| crystal | space group | case | theory | result | measured |
|---|---|---|---|---|---|
| titanium nitride (Ti<sub>5</sub>N<sub>4</sub>) | P-1, triclinic | - | r²SCAN | modulus of elasticity in shear 147 GPa; E 368 GPa | TiN0.8 (alloy, Fm-3m): Young's modulus 408 GPa (film, 298 K, approximate composition, 5 um magnetron-sputtered coating on steel, nanoindentation) |
| high-temperature lanthanum borate | - | - | r²SCAN | B<sub>0</sub> 111 GPa | - |
| Sr<sub>6</sub>Ni<sub>2</sub>AsCl<sub>5</sub> | I4/mmm, tetragonal | - | r2SCAN+rVV10 | net magnetic moment μ 0.00 Bohr magnetons per atom | - |
| barium calcium gallium antimonide (Ba<sub>4</sub>CaGa<sub>2</sub>Sb) | I4/mcm, tetragonal | V<sub>Ca</sub><sup>0</sup> center | r²SCAN | change in net magnetic moment per vacancy -1.53 μ_B | - |
| monoclinic Ba<sub>2</sub>BiTaO<sub>6</sub> | - | (101) surface | r²SCAN | specific surface energy 0.71 J/m^2 | - |
| MoPo<sub>2</sub>O<sub>7</sub> | P2<sub>1</sub>/c, monoclinic | - | r²SCAN | average volume per atom 14.6 Å^3/atom | - |
| Li3GdN2 | Ia-3 | (111) surface | r²SCAN | valence band maximum below the vacuum level 2.33 eV | - |
| LiNiScWO<sub>6</sub> | R3, rhombohedral | - | HSE06 | maximum magnetic moment on an individual atom 1.69 μ_B; μ<sub>0M</sub> 0.00 T; energy gain of the FM state over the most stable alternative spin configuration -4 meV per magnetic atom | - |